Calculated properties

With SCAN+rVV10, we obtain for Zr3VIn2C2 (P3m1) (remark: doubtful: a missing or small moment may come from starting with too little spin, or none) a DOS near EF (about ±0.4 eV) of 0.415 states/eV per atom.
With DFT (PBEsol), we obtain for Zn substituting for Al in MgY2Al (P4/mmm) (1 in 8) a DOS near EF (about ±0.4 eV) of 0.766 states/eV per atom.
Calculations on a neutral Mg-on-Sb antisite in Mg2Pd3Sb (P-3m1) (36-atom cell) with MS-PBEl yield a DOS near EF (about ±0.4 eV) of 0.357 states/eV per atom.
With N12, we obtain for Ga-site Si in Mn4Co5Ga (P4/mmm) (1 in 4) a DOS near EF (about ±0.4 eV) of 0.820 states/eV per atom, a degree of spin polarisation around EF of 65.62 %, a net spin magnetization integrated over the cell of 65.13 μB and a largest atomic spin magnetic moment of 2.826 μB.